Crystal  Symmetry  System  Theory  Result
CuPS  Pbcn  -  r²SCAN  density 4.06 g/cm³; energy above competing phases 2 meV/atom; cohesive energy 3.71 eV/atom
La3Cu2Sb4  I-42d  -  r²SCAN  density 7.17 g/cm³; energy above competing phases 40 meV/atom; cohesive energy 4.32 eV/atom; states at Fermi level 0.48 per eV per atom
Ti2NbAu2B4  P-3m1  -  PBEsol  density 9.98 g/cm³; energy above competing phases 84 meV/atom; states at Fermi level 0.47 per eV per atom
CoAu7Bi6Sb10  R-3  -  r²SCAN  density 10.52 g/cm³; energy above competing phases 43 meV/atom; cohesive energy 2.84 eV/atom; states at Fermi level 0.47 per eV per atom
Y6C5  C2/m  non-spin-polarized  r2SCAN+rVV10  density 4.63 g/cm³; cohesive energy 6.27 eV/atom; states at Fermi level 0.378 per eV per atom
Cs2Ag  P4_2/mnm  -  r²SCAN  density 2.81 g/cm³; energy above competing phases 108 meV/atom; cohesive energy 1.30 eV/atom; states at Fermi level 0.63 per eV per atom
trirutile manganese(II) antimonate  -  -  r²SCAN  density 6.23 g/cm³; energy above competing phases 14 meV/atom; cohesive energy 4.50 eV/atom; states at Fermi level 0.12 per eV per atom
TlScO2  R-3m  -  r²SCAN  density 8.01 g/cm³; energy above competing phases 106 meV/atom; cohesive energy 5.50 eV/atom
Pd2ZnSi  P2_1  -  r²SCAN  density 9.08 g/cm³; energy above competing phases 14 meV/atom; cohesive energy 4.12 eV/atom; states at Fermi level 0.30 per eV per atom
SrLaAlTiO6  P4mm  -  r²SCAN  density 5.78 g/cm³; energy above competing phases 15 meV/atom; cohesive energy 6.62 eV/atom
Sr3CrN3  P6_3/m  -  r²SCAN  density 4.33 g/cm³; energy above competing phases -44 meV/atom; cohesive energy 4.30 eV/atom; states at Fermi level 0.12 per eV per atom
Co2TaAsO6  R-3  -  r2SCAN+U+rVV10  density 6.35 g/cm³; energy above competing phases 25 meV/atom